First-principles data

When an O atom (neighbours Ga at 1.85 Å (which has 4 O), In at 2.11 Å (5 O), In at 2.13 Å (5 O); 2.42 Å from the defect) at an O vacancy (charge +2; the missing O was bonded to 1 In, 1 Ga and 2 Zn; nearest metals Ga at 2.2 Å, In at 2.4 Å, Zn at 2.7 Å, Zn at 2.9 Å and Ga at 3.3 Å) in amorphous InGaZnO4 cooled from the melt at 270 K/ps (1 eV smearing, energy calibration from the experimental ZnO peak position) is calculated with r2SCAN with a full core hole (remark: such values missed their lab check; a learned potential made the glass), the O K-edge XANES onset energy at σ = 0.25 Mb is 531.57 eV, the normalized first moment of the O K-edge XAS spectrum over 528–548 eV is 538.18 eV, the oxygen K-edge absorption peak energy (1st of 4 peaks) is 532.6 eV, the absorption peak position E_peak at the O K edge (peak 2 of 4) is 533.9 eV, the energy of the 3rd of 4 absorption maxima at the oxygen K edge is 538.8 eV and the energy of the 4th of 4 peaks in the oxygen K-edge X-ray absorption spectrum is 546.3 eV.
When an O atom (neighbours Ga at 1.88 Å (which has 4 O), Ga at 1.94 Å (4 O), Zn at 2.11 Å (4 O), Zn at 2.12 Å (4 O)) in amorphous oxide of Ga and Zn in the atomic ratio 1:1 (pristine structure from quench run 4, 1 eV line broadening, absolute energy scale set by the measured peak of ZnO) is calculated with LAK with a full core hole on r2SCAN geometries (remark: such values missed their lab check; a learned potential made the glass), the O K-edge XANES onset energy at σ = 0.25 Mb is 532.85 eV, the normalized first moment of the O K-edge XAS spectrum over 528–548 eV is 538.48 eV, the oxygen K-edge absorption peak energy (1st of 3 peaks) is 534.3 eV, the absorption peak position E_peak at the O K edge (peak 2 of 3) is 538.6 eV and the energy of the 3rd of 3 absorption maxima at the oxygen K edge is 540.8 eV.